Computed values

Calculations on V4O9 (space group Pnma) with r2SCAN+U yield a spectral extent of optical hyperbolicity of 0.52 eV and an average interband ε₂ between 800 and 2500 nm of 2.2. Calculations on Ti$_{2}$CuZn (space group P4/mmm, tetragonal) with DFT (r2SCAN) yield a spectral extent of optical hyperbolicity of 0.00 eV and an average interband ε₂ between 800 and 2500 nm of 30.